Simulation summary

Au5Bi6 (space group #12) by r2SCAN+rVV10 → interband ε2 (3 eV) 12, interband ε2 (5 eV) 5.1
BaPdSnBi (space group #63) by r2SCAN+rVV10 → interband ε2 (0.5 eV) 38, interband ε2 (0.75 eV) 31, interband ε2 (1 eV) 30, interband ε2 (1.25 eV) 22, interband ε2 (1.5 eV) 19, interband ε2 (2 eV) 16